Calculated properties

a Ga DB (As_2O back-bonded) near Al₂O₃/GaAs(001) with Ga termination (GaAs side, 0.7 Å from interface 1, i.e. the upper (001) face of GaAs with cation termination meeting Al₂O₃) was studied in HSE06 (remark: one site in one model; a metastable level; this method failed its lab check on Si and SiC), where its transition level above valence band of GaAs (+1/0) equals 1.15 eV and its transition level above valence band of GaAs (0/-1) equals 1.12 eV.